Calculated properties

HSE06 gives an aluminum–vacancy defect pair (Al_Si–V_O) in ZrSiO4 (I4_1/amd) (charge 0, spin 1/2, about Cs symmetry, nucleus: Zr with 8 O at 2.12 to 2.28 Å, 3.63 Å from the atom with the most spin) a quadrupole coupling eQVzz/h of ⁹¹Zr of -25.4 MHz, a field-gradient asymmetry η of 0.17, a net spin on the atom (in its Voronoi cell) of 0.008 electrons, a net s spin on the atom (in its PAW sphere) of 0.003 electrons, a net p spin on the atom (in its PAW sphere) of 0.001 electrons and a net d spin on the atom (in its PAW sphere) of 0.005 electrons.
HSE06 predicts that a silicon–titanium defect pair (Si_Zr–Ti_Zr) in monoclinic ZrO2 (charge +1, spin 1/2, about C1 symmetry, nucleus: Zr with 7 O at 2.04 to 2.27 Å, 2.24 Å from the atom with the most spin) (remark: a lower, rearranged state exists) has a quadrupole coupling eQVzz/h of ⁹¹Zr of 19.9 MHz, a field-gradient asymmetry η of 0.76, a net spin on the atom (in its Voronoi cell) of -0.004 electrons, a net s spin on the atom (in its PAW sphere) of -0.001 electrons and a net d spin on the atom (in its PAW sphere) of -0.003 electrons.